Calculated properties

We ran r²SCAN on Y₂Nb₂C₃ (C2/m, #12) and found that its DOS near EF (about ±0.2 eV) is 0.436 states/eV per atom.
We ran r2SCAN+SOC on the (101̄0) La₂AsTe surface (R3̄m, #166) (11.4-Å-thick slab) and found that its DOS near EF (about ±0.2 eV) is 0.514 states/eV per atom.
When the (101) La₃Cu₄P₄O₂ surface (I4/mmm, #139) (11.8-Å-thick slab) is calculated with r2SCAN+rVV10, the DOS near EF (about ±0.2 eV) is 0.296 states/eV per atom.
When the (110) MgZrZn₂ surface (Fm3̄m, #225) (11.5-Å-thick slab) is calculated with r²SCAN, the DOS near EF (about ±0.2 eV) is 0.497 states/eV per atom.
We ran BEEF-vdW on Y₄Ag₂ZnAl (R3̄m, #166) and found that its DOS near EF (about ±0.2 eV) is 0.983 states/eV per atom.
We ran GGA-PBEsol on the (0001) Ta₂W₅ surface (R3̄m, #166) (6.4-Å-thick slab) and found that its DOS near EF (about ±0.2 eV) is 1.031 states/eV per atom.
When PdPtSb₂ (P3̄m1, #164) is calculated with v2-sregTM, the DOS near EF (about ±0.2 eV) is 0.502 states/eV per atom and the ⟨vF⟩ is 6.871 10⁵ m/s.
When the (110) surface of Zr5VRu4 (P4/mmm) (6.8 Å film) is calculated with GGA-PBEsol (remark: doubtful), the DOS near EF (about ±0.2 eV) is 0.896 states/eV per atom, the spin polarization ratio near the Fermi energy is 1.85 % and the maximum atom-resolved spin moment is 2.119 μB.
We ran GAM on the (101) Ni₈Sb surface (I4/mmm, #139) (12.9-Å-thick slab) and found that its DOS near EF (about ±0.2 eV) is 1.520 states/eV per atom, its spin polarization ratio near the Fermi energy is -66.33 % and its maximum atom-resolved spin moment is 0.578 μB.
We ran vdW-DF on the (010) Ca₂Pd₂Bi surface (C2/c, #15) (8.5-Å-thick slab) and found that its DOS near EF (about ±0.2 eV) is 0.389 states/eV per atom.
When the (101̄0) CrRh₂ surface (P6̄2m, #189) (18.4-Å-thick slab) is calculated with r²SCAN (remark: doubtful), the DOS near EF (about ±0.2 eV) is 1.009 states/eV per atom, the spin polarization ratio near the Fermi energy is 47.85 % and the maximum atom-resolved spin moment is 3.440 μB.
When the (100) Sr₂MnO₃Cl surface (P4/nmm, #129) (3.9-Å-thick slab) is calculated with LDA, the DOS near EF (about ±0.2 eV) is 0.222 states/eV per atom, the spin polarization ratio near the Fermi energy is 100 % and the maximum atom-resolved spin moment is 3.536 μB.
When the (101) Ta₂Al surface (I4/mcm, #140) (13.9-Å-thick slab) is calculated with r²SCAN, the DOS near EF (about ±0.2 eV) is 0.738 states/eV per atom.
We ran HSE12s on a (101̄0)-cut slab of Y₃RhGa₃Sn₂ (about 12 Å thick, orientation given in the ordered crystal's axes, with lead in place of the outermost tin) and found that its DOS near EF (about ±0.2 eV) is 0.454 states/eV per atom.
We ran HSE06 on the (100) BaAuIn₂Si surface (I4mm, #107) (6.9-Å-thick slab) and found that its DOS near EF (about ±0.2 eV) is 0.338 states/eV per atom.
We ran MS1 on the (101) Ag₄SnSb surface (P4/mmm, #123) (13.6-Å-thick slab) (remark: doubtful) and found that its DOS near EF (about ±0.2 eV) is 0.336 states/eV per atom.
When the (100) RhAl₈ surface (I4/mmm, #139) (16.8-Å-thick slab) is calculated with GGA-PBEsol, the DOS near EF (about ±0.2 eV) is 0.469 states/eV per atom.
We ran r²SCAN on the (010) FrCuAs surface (C2/m, #12) (8.3-Å-thick slab) and found that its DOS near EF (about ±0.2 eV) is 0.951 states/eV per atom.
We ran HSE06 on the (111) TiRh₃ surface (Pm3̄m, #221) (6.6-Å-thick slab) and found that its DOS near EF (about ±0.2 eV) is 0.637 states/eV per atom.
When the (112̄0) Sc₅C surface (R3̄m, #166) (9.8-Å-thick slab) is calculated with r2SCAN+D3(BJ), the DOS near EF (about ±0.2 eV) is 1.228 states/eV per atom.
When Ta3W2Mo (P3m1) is calculated with r2SCAN+SOC, the DOS near EF (about ±0.2 eV) is 0.844 states/eV per atom.
We ran MS1 on a (100)-cut slab of HfTi₂Al₂ (about 7 Å thick, orientation given in the ordered crystal's axes, with gallium in place of the outermost aluminum) and found that its DOS near EF (about ±0.2 eV) is 1.062 states/eV per atom.
When a (110)-cut slab of MgPtIn (thickness ≈ 11 Å, Pb substituted for the outermost In) is calculated with r²SCAN, the DOS near EF (about ±0.2 eV) is 0.463 states/eV per atom.
We ran HSE06 on the (112̄0) Zr₄GaPN₂ surface (P6̄m2, #187) (8.3-Å-thick slab) and found that its DOS near EF (about ±0.2 eV) is 0.343 states/eV per atom.
When the (110) TiIrCuAl surface (F4̄3m, #216) (10.7-Å-thick slab) is calculated with HSE06, the DOS near EF (about ±0.2 eV) is 0.451 states/eV per atom.
We ran r²SCAN on the (010) Bi₃SeS₃ surface (P2₁/m, #11) (3.8-Å-thick slab) (remark: doubtful) and found that its DOS near EF (about ±0.2 eV) is 0.308 states/eV per atom.
When Ti₂Nb₅Mo (I4/mmm, #139) is calculated with r²SCAN, the DOS near EF (about ±0.2 eV) is 1.464 states/eV per atom.
When the (112̄0) Ti₂RhN surface (R3̄m, #166) (8.7-Å-thick slab) is calculated with BEEF-vdW, the DOS near EF (about ±0.2 eV) is 0.871 states/eV per atom.
We ran GGA-PBEsol on the (112̄0) RuCo₂Ni₂Al₅ surface (Cm, #8) (6.1-Å-thick slab) and found that its DOS near EF (about ±0.2 eV) is 0.666 states/eV per atom and its maximum atom-resolved spin moment is 0.000 μB.
We ran GGA-PBEsol on a (112̄0)-cut slab of Ta₄SnC₂P (about 8 Å thick, orientation given in the ordered crystal's axes, with germanium in place of the outermost tin) and found that its DOS near EF (about ±0.2 eV) is 0.601 states/eV per atom.
We ran HSE06 on the (100) SrPdZnGa₂ surface (I4̄m2, #119) (8.7-Å-thick slab) (remark: doubtful) and found that its DOS near EF (about ±0.2 eV) is 0.501 states/eV per atom.
We ran r²SCAN on the (110) CoPt₂ surface (I4₁/amd, #141) (6.7-Å-thick slab) and found that its DOS near EF (about ±0.2 eV) is 0.946 states/eV per atom, its spin polarization ratio near the Fermi energy is -29.52 % and its maximum atom-resolved spin moment is 2.301 μB.